clean Rh(111), surface Rh atom (bonded to 9 Rh, and to 2 C of the adsorbate; 0.2 Å above the adsorbate-free surface's top heavy atom) beside intact adsorbed acetylacetone (enol), coverage 1.01 per nm²; PBEsol ΔSCF on r²SCAN+rVV10 geometries (remark: its lab check passed, but had no case like this); rhodium 3d5/2 electron binding energy below the Fermi level after calibration against a single experimental peak: 307.16 eV; E_B(Rh 3d5/2) − E_B(substrate Rh 3d5/2): -0.06 eV